DFT results

Task: estimate the an independent-particle absorption spectrum (r2SCAN, shifted to HSE06's gap) result for zircon-type tantalum orthoborate.
Answer: electronic permittivity by independent particles 4.39, long-wave birefringence by independent particles 0.061, long-wave refractive index by independent particles 2.09, birefringence at 589 nm, if that lies below the direct gap 0.059, refractive index at 589 nm, if that lies below the direct gap 2.13 and spread of the onset of absorption between polarisations 0.17 eV

Q: What does HSE06 give for GaLiSiTe4 (I-4, No. 82)?
A: The formation energy is -0.47 eV/atom.

Task: estimate the anisotropic Eliashberg theory in PBEsol result for stumpflite (PtSb).
Answer: superconducting temperature by anisotropic Eliashberg theory 1.6 K
Experiment gives PtSb (P63/mmc) a superconducting temperature of 2.1 K (B8_1).

Q: What does PBEsol give for Sn2K2O3 (Cm, No. 8)?
A: The magnetic moment is 0.00 μB/atom.

Q: What does r2SCAN+rVV10 give for Cu2BaS2 (P-3m1, No. 164)?
A: The lowest optical vibration is 59 cm⁻¹, the highest vibration at Γ, with the longitudinal shift is 310 cm⁻¹ and the frequency of Cu in step with its own copies is 99 cm⁻¹.

Task: estimate the r2SCAN result for Mo2WSe4S2 (Amm2, No. 38).
Answer: magnetic moment 0.00 μB/atom

Task: estimate the r2SCAN result for K2(HTeO3)2·H2O (P21).
Answer: volume 15.3 Å³/atom

Q: What does r2SCAN+rVV10 give for BiSrKBr2 (P4/nmm, No. 129)?
A: The volume is 32.7 Å³/atom.

Q: What does r2SCAN give for perovskite barium zirconium trisulfide (Pnma, No. 62)?
A: The electronic permittivity is 8.23, the lowest optical vibration at Γ is 51 cm⁻¹ and the highest vibration at Γ, with the longitudinal shift is 422 cm⁻¹.

Task: estimate the r2SCAN result for NiLiSb (P63/mmc, No. 194).
Answer: magnetic moment 0.00 μB/atom

Task: estimate the PBEsol result for Rh4YLi (F-43m, No. 216).
Answer: formation energy -0.37 eV/atom

Task: estimate the r2SCAN result for Y2HgS4 (Fd-3m).
Answer: change of the mean refractive index with pressure 2.14 10⁻³ per GPa, largest stress-optic coefficient 19.94 per TPa, largest acousto-optic figure of merit for longitudinal sound 1.27 10⁻¹⁵ s³/kg and largest Brillouin figure n⁷p²/ρv 60.6 10⁻⁹ m² s/kg

Task: estimate the a learned potential, quasi-harmonic to first order, on a structure that the potential relaxed and DFT didn't result for MgTcP (P4/nmm).
Answer: thermal expansion along c at 300 K by a learned potential 13.9 10⁻⁶/K

Task: estimate the HSE06 result for InAlWO6 (P42nm).
Answer: calculated least direct gap 3.35 eV, density 7.18 g/cm³ and energy above competing phases 74 meV/atom

Task: estimate the HSE06 result for UO2Br2 (uranyl dibromide) (Cmmm, No. 65).
Answer: calculated least direct gap 3.13 eV

Q: What does r2SCAN give for K2C2O4 (potassium ethanedioate) (Cmmm, No. 65)?
A: The calculated band gap is 3.22 eV.

Q: What does r2SCAN+rVV10 give for SrP (P-62m, No. 189)?
A: The density is 3.50 g/cm³, the energy above competing phases is -19 meV/atom and the cohesive energy is 4.00 eV/atom.

Q: What does PBE0 give for CaLaO(BO3) (P-62c)?
A: The calculated least direct gap is 5.82 eV and the density is 4.47 g/cm³.

Task: estimate the r2SCAN result for Bi4Ba3RbO12 (Im-3m, No. 229).
Answer: volume 16.3 Å³/atom

Q: What does HSE06 give for BaLiCl3 (R-3c, No. 167)?
A: The calculated band gap is 6.32 eV.

Q: What does r2SCAN+rVV10 give for cubic antiperovskite BiBa3N?
A: The formation energy is -1.02 eV/atom.

Task: estimate the Boltzmann equation in PET-MAD, on a structure that the potential relaxed and DFT didn't result for Ba3GeTe (Pnma, No. 62) (temperature: 300).
Answer: share of the lattice thermal conductivity that is tunnelling between modes at 300 K by the Boltzmann equation in a learned potential 21 %, share of the heat-carrying phonons' scattering that is by four-phonon collisions at 300 K by the Boltzmann equation in a learned potential 7 % and free path beyond which half of the heat is carried at 300 K by the Boltzmann equation in a learned potential 8.3 nm

Q: What does PBEsol give for GaZnLi (Imm2, No. 44)?
A: The formation energy is -0.19 eV/atom.

Task: estimate the r2SCAN result for beta-copper monochloride.
Answer: formation energy -0.55 eV/atom
Experimentally, CuCl (nantokite, F-43m) has a formation enthalpy of -0.711 eV/atom (298 K).